First-principles data

BaSrTi2O6 in No. 107 by SevenNet-0 (machine-learned potential) (remark: doubtful: the cell and its end members may not have kept one structure) -> BaTiO3–SrTiO3 mixing energy (P4mm endmembers as reference) 9.230 meV/atom